Computed values

Within HSE06 hybrid DFT, C on O's site with added H near the interface of amorphous SiO2 on amorphous InGaZnO4 (4.0 Å into the amorphous InGaZnO4 from interface 1) (remark: one site in one model; includes a wider rearrangement of the stack; an unsure charge correction; the passivant doesn't stay bonded at the defect; not checked against measurements) is found to have a binding energy of H relative to a free H atom (positive if bound), Fermi level at the VBM of amorphous InGaZnO4 of 5.51 eV and an energy released on binding a free H atom, with the Fermi level at mid-gap of amorphous InGaZnO4 of 4.20 eV. Y-for-Hf substitution in the TiN(001)/a-HfO2/TiN(001) stack (2.4 Å from the terminating plane of the electrode at interface 1, local bonding 1 N + 5 O, density per area 8.6×10¹³ cm⁻²) was studied in LAK (remark: one site in one model; not checked against measurements), where its formation energy at the electrode's Fermi level against hcp Y and hcp Hf equals -0.73 eV. gaseous HfF3(OH) (name: trifluoro(hydroxo)hafnium) was studied in G0W0@ωB97X-D3(BJ)//ωB97X-D3(BJ) (remark: not checked against measurements), where its electron binding energy of occupied level 1, numbered downward from the highest with degenerate levels taken together equals 13.1 eV, its electron binding energy of occupied level 2, numbered downward from the highest with degenerate levels taken together equals 14.9 eV, its electron binding energy of occupied level 3, numbered downward from the highest with degenerate levels taken together equals 15.2 eV, its electron binding energy of occupied level 4, numbered downward from the highest with degenerate levels taken together equals 15.6 eV, its electron binding energy of occupied level 5, numbered downward from the highest with degenerate levels taken together equals 16.0 eV and its electron binding energy of occupied level 6, numbered downward from the highest with degenerate levels taken together equals 18.2 eV. The band of the Si-O stretch of OH bonded to Si (mixed with the bend of OH bonded to Si; motion of the slab's own bonds; the higher in wavenumber of 2 such; one mode per cell) at the reacting site after the step O-H* + SiCl4 → O-SiCl3* + HCl on a-SiO2 terminated by OH at an areal density of 4.1 nm⁻² (in-plane cell area of 1.5 nm²) was studied in r²SCAN+rVV10 (remark: such values missed their lab check in r2SCAN+rVV10; one small patch, and a learned potential made the glass; the product may have lower forms; less sure, as it couples to atoms that were held), where its harmonic wavenumber equals 950 cm-1. Ca on Ga's site next to interstitial Ga in beta-Ga2O3 (C2/m) (charge +2, on the Ga site with 4 O at 1.84 to 1.87 Å and the Ga site with 6 O at 1.94 to 2.07 Å, atom: Ga with 4 O at 1.77 to 1.89 Å, part of the defect) was studied in r2SCAN meta-GGA, where its QTAIM atomic charge of Ga in the ground state equals 1.84 e. polar o-ZrO2 with 12.5% of the cations replaced by Sc and 3.12% of the O sites left vacant as compensation ((001) thin film, in-plane biaxial strain +2%, one Zr28Sc4O62 quasirandom supercell, homogeneous ferroelectric switching with the path passing through the tetragonal polymorph) was studied in DFT-LDA (remark: not checked against measurements; the polar phase is strongly distorted; probably an upper bound; the tetragonal structure is distorted), where its transition-state energy for polarization switching, relative to the initial polar state equals 13.0 meV per formula unit. a single Ge adatom on monolayer WSe2 was studied in transition-state theory on rev-vdW-DF2 with r²SCAN+rVV10's prefactor (remark: the same calculation in r2SCAN+rVV10 missed its lab check on barriers), where its hopping rate per path in the easiest direction at 25 °C equals 7.6e+06 s⁻¹, its hopping rate per path in the easiest direction at 100 °C equals 7.3e+07 s⁻¹, its hopping rate per path in the easiest direction at 250 °C equals 9.7e+08 s⁻¹ and its hopping rate per path in the easiest direction at 400 °C equals 4.1e+09 s⁻¹. interstitial H near the interface of amorphous SiO2 on β-Ga2O3(010) (3.4 Å into the amorphous SiO2 from interface 1, bonded to 1 O at charge +1, bonded to 1 Si at charge -1) was studied in TASK (remark: one site in one model; a metastable level in HSE06; its depth differs with its charge; the same calculation in HSE06 missed its lab check), where its thermodynamic transition level ε(0/-1) relative to the β-Ga2O3 VBM equals 2.22 eV. Within PBEsol on HSE06 geometries, the vacancy-silicon pair (Vac_{Ga}–Si_{Ga}) in cubic gallium monophosphide (charge 0, spin 1, about Cs symmetry, nucleus: P with 1 Si at 2.23 Å and 2 Ga at 2.38 Å, 3.69 Å from the atom with the most spin) is found to have an integrated spin magnetization in the atom's Voronoi volume of 0.084 electrons. Within r²SCAN+rVV10//rev-vdW-DF2, the surface reaction SiBrCH3_ads → CH3_ads + SiBr_ads on Mo5Si3(110), Si termination (remark: not checked against measurements) is found to have an energy of reaction with all species adsorbed separately of 0.27 eV. aqueous-phase scission of the gallium–phosphorus bond in Ga(OH)2(H2O)-PH2 (a molecular model for GaP) by H3PO4 (with 6 extra explicit water molecules and 1 M etchant, route where the new group first attaches to the metal) was studied in ωB97M-V/SMD//B3LYP-D4 (remark: this method missed its lab check; in ωB97M-V/SMD it lies below a neighboring minimum, so is no barrier from that side; includes the metal's uptake of water; the metal may hold too few waters), where its ΔG‡ for Ga-P bond cleavage via TS3 measured from the separated reactants at 25 °C equals -27.0 kJ/mol. Within r2SCAN meta-GGA, α-Ga2O3:Ce (R-3c) with 1.56% of Ga replaced by Ce (6.5 × 10^20 cm^-3) (without spin-orbit coupling, periodic arrangement of neutral dopant atoms, undoped bulk r2SCAN cell dimensions) (remark: not checked against measurements; dopant states pin the Fermi level, so the carrier count is an estimate) is found to have a mean energy of the lowest minority-spin Ce f level in the conduction band (above the valence band edge) of 5.81 eV, a bottom of the lowest minority-spin Ce f level in the conduction band (above the valence band edge) of 5.72 eV, a top of the lowest minority-spin Ce f level in the conduction band (above the valence band edge) of 5.96 eV, a filling of the lowest minority-spin Ce f level in the conduction band of 0.0 % and a share on Ce of the lowest minority-spin Ce f level in the conduction band of 88 %. oxygen vacancy in amorphous indium–silicon oxide (In:Si atomic ratio 14:1) (mean value over the sites) was studied in HSE06 (relaxed in HSE06) (remark: a learned potential made the glass; probably too shallow; leaves out levels buried in the valence band, so may be too shallow; some of its traps are shallow in r2SCAN, and may ionise in a larger cell), where its filled Kohn-Sham defect level relative to the conduction band minimum, charge 0 equals -0.98 eV. Within r²SCAN + one-dimensional multiphonon theory with HSE06 coupling, a sulfur-on-oxygen substitution (S_{O}) in ordered Hf0.5Zr0.5O2 (#7) (at an O site coordinated by 2 Hf and 1 Zr (mean distance 2.11 Å), magnetic moment 0 μB in charge state +2 and 1 μB in charge state +1, metastable configuration in charge state +1) (remark: one charge is never the lowest (negative U); the carrier changes its orbital on the way; one vibration describes it poorly; from an extrapolated curve; other routes probably dominate; such values missed their lab check badly, and real capture can be far faster) is found to have a direct nonradiative multiphonon electron capture cross section at T = 300 K, initial charge state +2 of 9.1e-15 cm². Within HSE06 on r²SCAN+rVV10 geometries, rock salt Al0.67Sc0.33N with P on 2.08% of the anion sites (stress-free, Al32Sc16PN47 SQS supercell, one configuration) (remark: this method missed its lab check) is found to have a calculated electronic band gap (counting any defect levels) of 2.4 eV. O migration by the interstitial mechanism in Ti2CN (I41/amd) (at rest O takes a site of N and pushes that atom out, in the slowest direction, within the (001) plane) was studied in PBEsol + harmonic transition-state theory on rescaled r²SCAN geometries and vibrations (remark: not checked against measurements; the lowest interstitial has a host atom off its site, which may take a high barrier to reach; in the undisturbed crystal it would dissolve less, bind to vacancies much more strongly and perhaps move faster; most of the impurity would be trapped at vacancies, so a measured diffusivity would be lower; reaching this path from the most stable site may cost more), where its log10 of the diffusion coefficient in m²/s at 100 °C equals -36.3, its log10 of the diffusion coefficient in m²/s at 400 °C equals -23.7, its log10 of the diffusion coefficient in m²/s at 800 °C equals -17.8, its activation energy for diffusion from the Arrhenius slope at 400 °C equals 2.10 eV and its log₁₀ of the diffusivity prefactor in m²/s at 400 °C equals -8.0.